First-principles data

Task: estimate the DFT-r2SCAN result for interstitial N at the Σ5 (310)[001] symmetric tilt grain boundary in fluorite NiSi2 (one solute atom per 0.92 nm²) (remark: not checked against measurements).
Answer: E_seg,min (bulk interstitial reference in NiSi2, negative = bound) -1.81 eV

Q: What does r²SCAN+rVV10 give for the reaction O-H* + AlMe3 → O-AlMe2* + CH4 (first ligand exchange) on Si(100)-2×1 slab with one OH on every dimer atom on one side of the row and one H on every dimer atom on the other (computational cell spanning 1.18 nm^2) (remark: its k-points omit Γ, so the gap may be too wide)?
A: The computed thin-slab E_g including surface states prior to reaction is 1.55 eV, the computed electronic gap of the thin slab model with its surface states in the TS structure is 1.55 eV and the computed thin-slab band gap including surface states after the reaction and removal of any gaseous product is 1.53 eV.

Q: What does DD-PBE0 give for the N dopant at the O site of amorphous In-Ga-O with cation ratio In:Ga = 1:2 (3-fold O site, pre-defect bonds to Ga of 1.86/1.87/2.06 Å) (remark: a learned potential made the glass; not checked against measurements, and a related check on crystals missed; one site in one model)?
A: The (+1/-1) defect level below the bottom of the conduction band is 1.53 eV and the (+1/-1) defect level above the top of the valence band is 2.38 eV.

Q: What does PBE0-D3(BJ) on r²SCAN+rVV10 geometries give for the reaction Si-O + NH3 → Si-NH2 + H-O of one molecule with one Si-O bond in amorphous SiO2 (at one 1.63 Å bond picked as typical, with the attacked Si bonded to 4 O, and the leaving O to 2 Si at an angle of 126° to the bond) (remark: a learned potential made the glass)?
A: The computed E_g (Γ point, unreacted cell without the molecule) is 8.25 eV, the computed Γ–Γ gap of the periodic cell at the reactant-complex geometry is 7.52 eV, the computed transition-state band gap at Γ is 7.04 eV and the computed HOMO–LUMO gap of the product cell at Γ is 7.21 eV.

Q: What does r²SCAN+rVV10 give for SF6 on hydroxylated wz-ZnO(10-10) (3.0 terminal OH, 3.0 bridging OH, 3.0 H2O per nm²) (not dissociated, surface concentration 0.75E14 cm-2)?
A: The deformation energy of the surface is 0.00 eV, the adsorbate preparation energy is 0.00 eV, the adsorbate-slab interaction energy, excluding deformation energies is -0.34 eV and the adsorption energy contribution from nonlocal vdW correlation is -0.24 eV.

Q: What does HSE06 ΔSCF on r²SCAN+rVV10 geometries give for an N atom (bonded to H and 2 Si, and to Zr of the surface; donating an H bond to O) of intact adsorbed SiMe3(NHSiMe3) on hydroxylated monoclinic ZrO2(-111) surface (4.5 bridging OH/nm²) (at a coverage of 0.75/nm²) (remark: its lab check passed, but had no case like this; a bond of the surface opens)?
A: The N 1s BE (vs. E_vac of the adsorbate-free surface, one-point calibration to experiment) is 402.81 eV.

Task: estimate the rev-vdW-DF2//r²SCAN+rVV10 result for HF adsorbed on GaN(0001), with three F for every four top Ga atoms (coverage 0.95 per nm², intact) (remark: not checked against measurements; partly dissociated, with a bond stretched by over 18%; the slab has an unscreened polarization field; a bond of the surface opens).
Answer: adsorption energy E_ads (negative = exothermic) -1.05 eV

Task: estimate the TASK result for near-interface Sn_Ga plus H in an a-Al2O3/a-InGa3Zn2O8 stack (within non-crystalline InGa3Zn2O8, 6.3 Å from interface no. 1) (remark: one site in one model; one charge is only metastable; the glass itself may hold the carrier; includes a wider rearrangement of the stack; its depth differs with its charge; the same calculation in HSE06 missed its lab check).
Answer: +2/0 CTL referenced to the VBM of amorphous InGa3Zn2O8 2.76 eV

Task: estimate the ωB97M-V with measured sublimation enthalpies and rev-vdW-DF2's formation energy of the solid result for the reaction 2 Ru(CO)5(g) + 3/2 Si2H6(g) → Ru2Si3(s) + 10 CO(g) + 9/2 H2(g) (remark: this method missed its lab check).
Answer: reaction enthalpy at 298 K -0.93 eV

Q: What does ωB97M-V//r²SCAN+rVV10 give for the reaction H* + H* → H2(g) (recombinative desorption) at neighbouring atoms of two dimers in one row (Si-H and Si-H) on H-covered Si(001)-(2×1) with one Sb atom as the other half of the first atom's dimer (no H bonded to Sb, surface unit cell of 2.36 nm²) (remark: r2SCAN+rVV10 missed its lab check on barriers)?
A: The reaction barrier is 2.86 eV, the ΔE‡_rev (adsorbed products) is 0.18 eV and the overall reaction barrier, maximum energy rise from any state to a subsequent state, including product desorption is 2.86 eV.

Q: What does ωB97M-V//ωB97X-D3(BJ) give for the gas-phase dissociative ionization e⁻ + WCl5(OEt) → WCl4(OEt)⁺ + Cl + 2 e⁻ (remark: not checked against measurements)?
A: The thermochemical threshold at 0 K is 10.21 eV.

Q: What does rev-vdW-DF2 give for the reaction Co(Me-amd)2(g) → Co(s) + 2 CH3CN(g) + C2H4(g) + 2 HCN(g) + 3 H2(g) (Me-amd: N,N'-dimethylacetamidinate) (remark: this method missed its lab check, putting depositions too far uphill)?
A: The ΔE_elec of reaction is 4.94 eV, the ΔG at 200 °C with each gas at 1 bar is -0.68 eV, the ΔG at 300 °C with each gas at 1 bar is -1.65 eV and the ΔG at 400 °C with each gas at 1 bar is -2.61 eV.

Task: estimate the DFT-PBEsol result for polar orthorhombic (Pca21) Hf0.5Zr0.5O2 with Al on 6.25% of the cation sites and Ta on 6.25% of the cation sites (stress-free, one quasi-random Hf14Zr14Al2Ta2O64 cell).
Answer: mean static dielectric constant at fixed strain 24.8, κ along the long axis a (static, fixed strain) 20.9, static dielectric constant along b at fixed strain 27.3 and ε_33^S (static, polar axis c) 26.3

Q: What does DFT-HSE06 give for interstitial N in 4H-SiC (P63mc) (4H polytype, charge 0, spin 1/2, about Cs symmetry, nucleus: C with 4 Si at 1.85 to 1.90 Å, 2.78 Å from the atom with the most spin, mean of 4 alike)?
A: The principal ¹³C hyperfine coupling constant of smallest magnitude is 14.1 MHz, the A(¹³C) principal value (second largest in magnitude) is 14.3 MHz, the ¹³C hyperfine principal value A_zz (largest in magnitude) is 22.2 MHz and the core polarisation term of the ¹³C isotropic HFCC is -2.16 MHz.

Q: What does DFT-PBEsol give for polar orthorhombic ZrO2 (space group 29) with cation-site Ca at 3.12% and compensating O vacancies on 1.56% of the O sublattice ((001) layer under equibiaxial strain of +1%, one Zr31CaO63 special quasi-random cell, domain-wall-free switching with interchange of spacer and polar sublayers) (remark: not checked against measurements)?
A: The energy of the switched state referenced to the as-built state, dopants staying on the same sites is 15.1 meV per formula unit and the ferroelectric polarization P_s along c, half of the total reversal 2P_s is 46.6 μC cm⁻².

Task: estimate the r²SCAN + Landauer transport result for a junction of two bcc W(110) electrodes separated by O at 45.8 atoms per nm² (layers listed bottom to top, close-packed directions aligned) (remark: this method missed its lab check on sharp joins of pure metals; an idealized interface; tunneling, so only an order of magnitude; a lower structure may exist).
Answer: areal resistance 150 fΩ m², mean electron reflection probability 99.2 % and Landauer–Büttiker conductance per unit area 0.006629 ×10¹⁵ S/m²